Computed values

MnGeO4 in Cmmm, orthorhombic, temperature: 300 by r²SCAN → share of the heat-carrying phonons' scattering that is by four-phonon collisions at 300 K by the Boltzmann equation in r2SCAN 3.4 %, free path beyond which half of the heat is carried at 300 K by the Boltzmann equation in r2SCAN 71.8 nm, rise in the lattice thermal conductivity in r2SCAN at 300 K with one isotope of each element 3.4 %
Ag3Sn2Si3P6 in I-43m, cubic, temperature: 300 by r²SCAN → share of the heat-carrying phonons' scattering that is by four-phonon collisions at 300 K by the Boltzmann equation in r2SCAN 14.0 %
CeCmO4 in P4/mmm, tetragonal, temperature: 300 by r²SCAN → share of the heat-carrying phonons' scattering that is by four-phonon collisions at 300 K by the Boltzmann equation in r2SCAN 3.0 %, free path beyond which half of the heat is carried at 300 K by the Boltzmann equation in r2SCAN 11.7 nm
ScTi(BO3)2 in P2/c, monoclinic, temperature: 300, grain: 20 by r²SCAN → share of the heat-carrying phonons' scattering that is by four-phonon collisions at 300 K by the Boltzmann equation in r2SCAN 3.7 %, free path beyond which half of the heat is carried at 300 K by the Boltzmann equation in r2SCAN 26.0 nm
Ca2TaNbO4F2 in Pma2, orthorhombic, temperature: 300 by r²SCAN → share of the heat-carrying phonons' scattering that is by four-phonon collisions at 300 K by the Boltzmann equation in r2SCAN 7.5 %, free path beyond which half of the heat is carried at 300 K by the Boltzmann equation in r2SCAN 31.3 nm
Ca2MgBi2 in Pm, monoclinic, temperature: 300 by r²SCAN+rVV10 → share of the heat-carrying phonons' scattering that is by four-phonon collisions at 300 K by the Boltzmann equation in r2SCAN 9.3 %, free path beyond which half of the heat is carried at 300 K by the Boltzmann equation in r2SCAN 26.8 nm
ZnNi2O3 in P-3m1, trigonal, temperature: 300 by r²SCAN → share of the heat-carrying phonons' scattering that is by four-phonon collisions at 300 K by the Boltzmann equation in r2SCAN 9.2 %, free path beyond which half of the heat is carried at 300 K by the Boltzmann equation in r2SCAN 42.8 nm, rise in the lattice thermal conductivity in r2SCAN at 300 K with one isotope of each element 2.4 %
Fe2Ga3N5 in Cmc21, orthorhombic, temperature: 300 by r²SCAN → share of the heat-carrying phonons' scattering that is by four-phonon collisions at 300 K by the Boltzmann equation in r2SCAN 14.3 %, free path beyond which half of the heat is carried at 300 K by the Boltzmann equation in r2SCAN 229.7 nm